P-doped In2O3 (Ia-3, 6.25% of In sites substituted, 1.9×10²¹ cm⁻³), periodic array of neutral dopants, site beside 6 O, at the undoped r2SCAN lattice, site symmetry 2, no spin-orbit coupling / TASK on r²SCAN geometries (remark: not checked against measurements; the host is distorted throughout the cell) / shift of the conduction band edge on doping (aligned at the host's cores): -0.378 eV / spectral weight kept by the conduction band edge: 84 % / share of the conduction band edge on P: 1.2 %
2H-WS2 (P63/mmc) with Ru on 4.17% of the W sites (7.7×10²⁰ cm⁻³), bulk layered crystal, periodic array of neutral dopants, at the undoped r2SCAN+rVV10 lattice, site symmetry mm2, no spin-orbit coupling / TASK on r²SCAN+rVV10 geometries (remark: not checked against measurements; another form is close in energy, and other methods may prefer it) / shift of the conduction band edge on doping (aligned at the host's cores): 0.005 eV / spectral weight kept by the conduction band edge: 80 % / share of the conduction band edge on Ru: 2.2 %